Q: What does DD-PBE0 give for fluorine incorporated in place of oxygen in the amorphous InGaZnO₄ network (O site, originally CN = 3 with r(O–Ga) = 1.83, 1.85 Å and r(O–Zn) = 1.96 Å, E_C − E_F = 0, w.r.t. ½F₂ and ½O₂) (remark: a learned potential made the glass; not checked against measurements; one site in one model; the ion has left its site, so it's more like an interstitial near a neutral vacancy)?
A: The energy required to form the defect in charge state -1 is 0.58 eV.

Task: estimate the r²SCAN+rVV10//rev-vdW-DF2 result for H adatom on Mo(110) precovered with 8.0 Cl atoms per nm² (A = 1.12 nm²) (remark: the same calculation in rev-vdW-DF2 missed its lab check on clean surfaces).
Answer: ΔE_f (vs. H₂(g)) -0.56 eV and adsorption energy difference from the bare surface (positive if weaker) 0.25 eV